cubic O₃Y₂, iron-on-yttrium substitution (Fe_Y), 8a site, CN = 6 (O), d_avg = 2.28 Å by DD-RSH-CAM => dNN(Fe–O) at q = -1 2.25 Å, displacement of Fe from the lattice site in charge state -1 0.04 Å, dNN(Fe–O) at q = -2 1.99 Å, displacement of Fe from the lattice site in charge state -2 0.90 Å